{"formula": "ScAl", "sg": "Pm-3m", "case": "randomly placed Sc atoms on Al sites, 6.1 per 100 lattice sites, or 12% of the Al sites, begun with parallel moments", "xc": "DFT (PBEsol)", "remark": "relaxed without spin", "DOS at E_F [states/(eV atom)]": 0.75}
{"formula": "cubic gallium(III) arsenide", "case": "selenium substituting for arsenic adjacent to hydrogen at an interstitial site, charge +1, spin 1/2, about C3v symmetry, nucleus: Se with 1 H at 1.76 Å and 3 Ga at 2.52 to 2.53 Å, part of the defect and with the most spin", "xc": "DD-PBE0 on HSE06 geometries", "remark": "this charge is never the stable one", "local spin population from Voronoi analysis [electrons]": 0.346}
{"formula": "amorphous SiO2 with 4.1 OH groups per square nanometer", "case": "reaction O-H* + O-VOCl2* → (O)2VOCl* + HCl (later ligand exchange; following O-H* + VOCl3 → O-VOCl2* + HCl; the grafted V is bonded to one O of the surface), surface cell area 1.45 nm²", "xc": "transition-state theory on RPBE//r²SCAN+rVV10", "remark": "r2SCAN+rVV10 missed its lab check on barriers; one patch of a glass that a learned potential made", "log10(k/s⁻¹) from the start of the reaction path at 100 °C": 1.2, "log10(k/s⁻¹) from the start of the reaction path at 200 °C": 3.3, "log10(k/s⁻¹) from the start of the reaction path at 300 °C": 4.7, "log10(k/s⁻¹) from the start of the reaction path at 400 °C": 5.7}
{"formula": "Si", "sg": "Fd-3m", "case": "Hf on Si's site at the 90° Shockley partial, Burgers vector 1/6⟨112⟩, line along ⟨110⟩, glide plane (111), core structure: glide set, with the double-period reconstruction, one defect per 15.4 Å of line", "xc": "HSE06 on r²SCAN geometries", "remark": "not checked against measurements", "most stable charge state at the dislocation core with the Fermi level at mid-gap [e]": 0.00, "thermodynamically stable defect charge state in bulk, midgap Fermi level [e]": 0.00, "ε(0/-1) − E_VBM,bulk at the core [eV]": 0.79}
{"formula": "amorphous SnO2", "case": "reaction Sn-O + H2 → Sn-H + H-O of one molecule with one Sn-O bond, at one typical bond", "xc": "r²SCAN on r²SCAN+rVV10 geometries", "remark": "barely checked against measurements; a learned potential made the glass; probably about 0.2 eV too low, to judge by coupled cluster on molecules; the search is unsure in glasses with a metal; reducing the cations instead may be far more favourable; many such bonds gave no path; the attacked bond doesn't fully break", "transition-state energy relative to the gas-phase molecule and pristine glass [eV]": 2.24}
{"formula": "(0001) surface of ruthenium with every fcc hollow occupied by one hydrogen atom", "case": "C atom (in a molecule with no bond to the surface; bonded to 3 C and Ru; one of 2 alike) of intact adsorbed Ru(EtCp)2, 0.99 nm⁻² coverage", "xc": "PBEsol ΔSCF on r²SCAN+rVV10 geometries", "remark": "not checked against measurements; the hole is probably overscreened in this small cell", "core-level C 1s binding-energy shift (relative to C bonded to 3 C and Ru in gaseous Ru(EtCp)2, after adding the adsorbate-free surface's work function) [eV]": -0.70}
{"formula": "W monomer on Cu(100) with a quarter of the first-layer atoms replaced by Ru", "xc": "RPBE", "remark": "the same calculation in r2SCAN+rVV10 missed its lab check on metal adatoms; the adatom is metastable, as it's lower once it enters or rearranges the surface; the slab's magnetism may be an artefact; the added element's arrangement is assumed", "energy of adsorption from the free atom (negative for stable adsorption) [eV]": -5.132}
{"formula": "Mo3Si (trimolybdenum silicide)", "sg": "Pm-3n", "case": "gallium substituting for silicon, chemical potentials bounded by the elemental phases or spontaneous vacancy formation, competing compounds not considered", "xc": "optB86b-vdW on r²SCAN geometries", "remark": "not checked against measurements", "heat of solution of bulk gallium at the Mo-rich limit [eV]": -0.70, "heat of solution of bulk gallium at the Si-rich limit [eV]": 0.53}
{"formula": "a 5-atom Bi cluster on bare CoSi2(111), ending in a Si-Co-Si trilayer", "case": "lowest heaped or upright form", "xc": "r²SCAN+rVV10", "minimum Bi–Bi distance within the cluster [Å]": 3.05, "min. distance to a surface cobalt atom [Å]": 2.67, "Bader charge transfer from the cluster to the support (positive when the cluster loses electrons) [e]": 0.66, "net spin magnetisation of the cluster by Hirshfeld partitioning [μB]": 0.0, "adhesion energy of the cluster to the support, without cluster relaxation energy (positive = attractive) [eV]": 9.58}
{"formula": "one additional B atom incorporated in an amorphous Ti37Al27C36 matrix", "case": "averaged over structural models, ZPE neglected", "xc": "RPBE on rescaled r²SCAN geometries", "remark": "not checked against measurements; for H in metallic glasses such barriers are mostly above the measured ones; a learned potential made the glass", "activation energy of permeation per atom, relative to α-rhombohedral B [eV]": 1.43}
{"formula": "glassy InGaZnO4", "case": "Ga atom (neighbours O at 1.84, 1.85 and 1.89 Å; nearest metal Zn at 2.90 Å; 1.97 Å from the defect) with the most spin in its sphere at an O vacancy holding one H (charge 0; as H on metal; the missing O was bonded to 1 In, 1 Ga and 2 Zn; nearest metals Ga at 2.0 Å, Zn at 2.2 Å, In at 2.3 Å, Zn at 2.4 Å and In at 3.5 Å)", "xc": "HSE06 on r²SCAN geometries", "remark": "not checked against measurements; a learned potential made the glass; it may ionize in a larger cell; this method's Ga and In couplings were 30 to 70% too small in two measured radicals; the isotropic part lacks core polarization; this form is never the stable one in HSE06", "a_iso for ⁶⁹Ga [MHz]": 3431, "smallest-magnitude principal component of the ⁶⁹Ga HFC tensor [MHz]": 3356, "⁶⁹Ga hyperfine coupling A_yy (intermediate-magnitude principal value) [MHz]": 3356, "⁶⁹Ga hyperfine tensor eigenvalue of greatest magnitude [MHz]": 3580}
{"formula": "a-Si3N4 with 4.3 NH2 sites/nm² and 4.3 NH sites/nm²", "case": "band of the rock of CH3 bonded to Si (the 3rd highest in wavenumber of 4 such; one mode per cell) at the reacting site after the step N-H* + SiMe3(NMe2) → N-SiMe3* + HNMe2, 1.2 nm² supercell", "xc": "DFT (PBEsol)", "remark": "such values missed their lab check in r2SCAN+rVV10; one small patch, and a learned potential made the glass; the product may have lower forms", "wave number (harmonic) [1/cm]": 731}
{"formula": "the reaction Al(dmap)(CH3)* → Al(CH3)* + dmap* on Al/Cu-terminated θ-CuAl2(101)", "case": "dmap: 1-dimethylamino-2-propoxide", "xc": "r²SCAN+rVV10//rev-vdW-DF2", "remark": "the same calculation in rev-vdW-DF2 missed its lab check", "forward activation barrier from the adsorbed reactant [eV]": 1.51}
{"formula": "gaseous InCl2(dmae)", "case": "name: dichloro(2-dimethylaminoethoxo)indium", "xc": "binary-encounter-Bethe (BEB) theory on Hartree-Fock orbitals with an ωB97M-V threshold", "remark": "this method missed its lab check", "maximum total ionisation cross section by electron impact [Å²]": 22.5}
{"formula": "amorphous In-Ga mixed oxide with a molar In-to-Ga ratio of 2:1", "case": "O atom (bonded to 1 In and 2 Ga; 2.82 Å from the defect) at an O vacancy holding one H (charge +1; as H on metal; the missing O was bonded to 2 In and 1 Ga; nearest metals Ga at 1.9 Å, In at 2.3 Å, In at 2.6 Å, In at 3.2 Å and In at 3.4 Å)", "xc": "r2SCAN meta-GGA", "remark": "such values missed their lab check; a learned potential made the glass", "¹⁷O C_Q [MHz]": 4.32, "EFG asymmetry parameter η": 0.35}
{"formula": "amorphous oxide with a metal composition of In:Ga:Zn = 3:1:1", "case": "O atom (bonded to 3 In and 1 Zn; 2.37 Å from the defect) at an O vacancy with one H 3.4 Å away (charge -1; as H on metal; the missing O was bonded to 2 In, 1 Ga and 1 Zn; the metals nearest to the vacant site are In at 1.9 Å, In at 1.9 Å, In at 2.5 Å, Zn at 2.5 Å and Ga at 3.3 Å)", "xc": "LAK on r²SCAN geometries", "remark": "such values missed their lab check; a learned potential made the glass; metals trap two of the electrons, and in HSE06 such forms are almost never as stable as charge +1", "¹⁷O C_Q [MHz]": 2.42}
{"formula": "monoclinic HfO2 (-111) slab, initially bare and then modified by exchanging O for 2 Br (3.1 per nm²)", "case": "recoil ejection of HfBr from the surface, one trajectory at a recoil energy of 27.44 eV, collective outward-normal kick to HfBr including bridging ligands, 4 Hf-O, 1 Hf-Br and 1 Br-Hf surface bonds, Hf 2.50 Å below the highest atom, 1.31 nm² cell, 0 K, departing species defined as the kicked atoms and any ligands hanging on them, excluding any that split off", "xc": "r²SCAN molecular dynamics", "local magnetic moment of the ejected fragment (atomic spheres) at 275.31 fs [μB]": 0.06}
{"formula": "ordered Hf0.5Zr0.5O2", "sg": "Pc", "case": "aluminum substituting for hafnium adjacent to nitrogen substituting for oxygen, polar orthorhombic phase, Hf and Zr in alternate (001) planes, charge -1, spin 1/2, on the O site with 2 Hf and 1 Zr at a mean 2.11 Å, about C1 symmetry, nucleus: Zr with 6 O at 2.01 to 2.34 Å and 1 N at 2.25 Å, 2.25 Å from the atom with the most spin", "xc": "DD-PBE0 on HSE06 geometries", "remark": "this charge is never the stable one; the isotropic part lacks core polarization", "axial hyperfine parameter b of ⁹¹Zr (defined by A∥ = a + 2b) [MHz]": -0.99}
{"formula": "C-type scandium(III) oxide", "case": "nitrogen substituting for oxygen adjacent to hydrogen at an interstitial site, most stable configuration of each charge state", "xc": "HSE06 hybrid DFT", "remark": "the pair may not be bound; the supercell may bias an open shell's anisotropy; not checked against measurements", "ΔE_form at ε_vol = -1.5% (hydrostatic), q = +3, E_F at VBM [meV]": 167, "ΔE_form at ε_vol = +1.5% (hydrostatic), q = +3, E_F at VBM [meV]": -171, "E_f(ε) − E_f(0) for charge state q = +3 with E_F at the VBM, biaxial strain ε = -2% in the (001) plane, most favorable orientation [meV]": 219, "E_f(ε) − E_f(0) for charge state q = +3 with E_F at the VBM, biaxial strain ε = +2% in the (001) plane, most favorable orientation [meV]": -164, "change in defect formation energy at -1% strain under uniaxial stress along [110] for charge state +3, most favorable orientation, Fermi level at the VBM [meV]": 20, "change in defect formation energy at +1% strain under uniaxial stress along [110] for charge state +3, most favorable orientation, Fermi level at the VBM [meV]": -53}
{"formula": "baddeleyite (zirconium oxide)", "case": "chlorine substituting for oxygen adjacent to niobium substituting for zirconium, charge 0, spin 1, on the O site with 3 Zr at a mean 2.09 Å, about C1 symmetry, nucleus: Zr with 6 O at 2.04 to 2.26 Å and 1 Cl at 2.62 Å, 3.6 Å from the atom with the most spin", "xc": "PBEsol on HSE06 geometries", "remark": "hardly checked against measurements for such a metal; the isotropic part is numerically unsure by about 3 MHz; the isotropic part lacks core polarization", "⁹¹Zr Fermi contact term A_iso [MHz]": -5.26}
{"formula": "HfSiO4 (hafnium orthosilicate)", "sg": "I41/amd", "case": "silicon antisite on the hafnium site adjacent to a silicon antisite on the hafnium site, charge +2, C1 symmetry, local vibrational mode: the 2nd highest of 4 found about its light atoms, in a phonon gap", "xc": "r2SCAN meta-GGA", "remark": "further local modes may be missing", "modal KE fraction on the other defect Si": 0.20, "normalised kinetic energy distribution (KED) weight of the Si atom contributing more to the mode out of 2 nearby": 0.14, "fraction of the mode's kinetic energy on one O atom 1.68 Å from the defect Si atom": 0.11, "normalised kinetic energy distribution (KED) weight of the Si atom contributing less to the mode out of 2 nearby": 0.10, "fraction of the mode's kinetic energy on a nearby O atom": 0.08, "fraction of the mode's kinetic energy on an O atom 1.60 Å from the defect's Si (larger fraction of 2 such atoms)": 0.07}
{"formula": "beta-gallia", "case": "hafnium substituting for gallium adjacent to zinc substituting for gallium, most stable configuration of each charge state", "xc": "DD-r²SCAN", "remark": "the supercell may bias an open shell's anisotropy; not checked against measurements", "dE_f/dε_∥ ((001) biaxial strain, tension positive, charge state +1, E_F = E_VBM) [meV/%]": -233, "strain coefficient of the formation energy for uniaxial stress along [100], tension positive, charge state q = +1, E_F = VBM [meV/%]": -73}
{"formula": "amorphous Ga-Zn mixed oxide with a molar Ga-to-Zn ratio of 1:2", "case": "O atom (bonded to 2 Ga and 1 Zn; 3.16 Å from the defect) at an O vacancy holding one H (charge +1; as H on metal; the missing O was bonded to 1 Ga and 3 Zn; nearest metals Ga at 1.8 Å, Zn at 2.0 Å, Zn at 2.3 Å, Zn at 3.1 Å and Ga at 3.4 Å)", "xc": "LAK on r²SCAN geometries", "remark": "such values missed their lab check; a learned potential made the glass; includes a lasting rearrangement of the glass", "¹⁷O C_Q [MHz]": 4.93}
{"formula": "bimolecular oxidative-addition reaction between Pt(CH3)2(CO)(g) and H2O(g) producing PtH(CH3)2(OH)(CO)(g)", "xc": "PBE0-D3(BJ)//ωB97X-D3(BJ)", "remark": "the same calculation in ωB97M-V missed its lab check on transition metals' reaction enthalpies; a species has a lower, rearranged form", "H(products) − H(reactants) at 298 K [kJ/mol]": 51.3}